Simulation summary

Task: estimate the RPBE//r2SCAN+rVV10 result for the removal of one surface atom as GaBr3(g) on initially bare GaN(10-10), after replacing 1.0 N per nm² by 3 Br each (0.99 nm² surface cell) (remark: not checked against measurements; an upper bound).
Answer: lowest removal energy found among the sites, with any ligands supplied by the surface 3.07 eV